First-principles data

Within HSE06, a germanium dopant on an oxygen site (4-fold site) in Sr3SiO5 (P4/ncc, #130) (1 out of 20) is found to have a substitution energy of 8.26 eV.
A slab cut parallel to the (110) plane of PtAg (roughly 8 Å in thickness, a {100} face of the cubic parent, outermost silver substituted with copper) was studied in r2SCAN, where its work function equals 5.01 eV.
The (101) face of CsCuF3 (P4/mbm, #127) (d_slab = 10.0 Å) was studied in r2SCAN, where its surface energy equals 0.37 J/m².
An isolated sheet of BiSbSeTe2 was studied in r2SCAN, where its ionization potential equals 5.35 eV.
Within HSE06, a nitrogen dopant on an oxygen site in Na2H4AlO4Cl (P4/nmm, #129) (1 out of 16) (remark: doubtful) is found to have a computed widest gap near the Fermi level of 3.583 eV.
Within PBEsol, RbGeSbBr6 (P312) is found to have an elastic constant C33 of 9.40 GPa, an elastic constant C44 of 5.11 GPa, a Poisson's ratio (Hill average) of 0.344, a longitudinal speed of sound in a polycrystal of 2.100 km/s, a transverse speed of sound in a polycrystal of 1.023 km/s and an elastic Debye temperature of 102.2 K.
Within PBE0, Re substituting for Cu in stannite Cu2ZnGeSe4 (I-42m) (1 in 8) (remark: doubtful) is found to have a net spin moment of the cell of 0.250 μB and a largest spin moment on one atom of 0.021 μB.
Within PBEsol, the (11-20) face of Zr2Ti2CN3 (R3m, #160) (d_slab = 7.8 Å) is found to have a surface energy of 3.02 J/m².
Within rMS-RPBEl, the (110) face of Ti2FeIr (Fm-3m, #225) (d_slab = 8.5 Å) (remark: doubtful) is found to have a work function of 4.26 eV.
Li substituting for Cd in CdP2 (Pna21) (1 in 8) was studied in r2SCAN (remark: doubtful), where its net spin moment of the cell equals 0.060 μB and its largest spin moment on one atom equals 0.008 μB.
The (001) face of Nb2Pt3 (Immm, #71) (d_slab = 7.1 Å) was studied in PBEsol, where its density of states within about 0.2 eV of the Fermi level equals 1.632 states/eV per atom.
Within HSE06, MgAgCl3 (R-3, #148) is found to have a volume of 22.8 Å³ per atom.
The (110) face of Sc2RhZn (Fm-3m, #225) (d_slab = 4.6 Å) was studied in optB86b-vdW, where its work function equals 3.51 eV.
A slab cut parallel to the (100) plane of Y2AuSi2 (about 10 Å thick, orientation given in the ordered crystal's axes, with lanthanum in place of the outermost yttrium) was studied in BLYP, where its density of states within about 0.2 eV of the Fermi level equals 0.597 states/eV per atom.
The (001) face of Y2C (Fd-3m, #227) (d_slab = 10.2 Å) was studied in PBEsol, where its surface energy equals 0.97 J/m².
BaTiO3 (C2/m, #12) was studied in HISS+SOC, where its computed band gap equals 6.16 eV. When BaTiO3 (P4mm) is measured, the band gap is 3.3 eV (n-type).